Computed values

1. β-Si3N4(0001) with 6.0 NH2 and 6.0 NH per nm², reaction N-H* + W(NtBu)2(NMe2)2 → N-W(NtBu)(NHtBu)(NMe2)2* (addition across a double bond), 1.50 nm² cell: r2SCAN+rVV10 (remark: charges from the smooth valence density) q_Bader of the atoms that came from the gas, at the transition state 0.03 e, summed Bader charge of the atoms from the gas phase in the adsorbed-product state 0.06 e
2. α-cristobalite SiO2(101) with 4.9 × 10¹⁴ NH2 cm⁻², etch step (*O)3Si(NH2) + HF(g) → (*O)2SiF(NH2) + *OH (HF breaking the Si-O back bond), lateral cell size: 1.63 nm²: r2SCAN+rVV10 (remark: the saddle covers only a later part of the step; the surface is metastable, as it has a lower form; charges from the smooth valence density) Σq_Bader (gas-derived atoms, TS) -0.20 e